[r2SCAN+rVV10] intermetallic Sr3In2Bi3 (Cmcm): density of states at the Fermi energy including spin-orbit interaction = 0.22 per eV per atom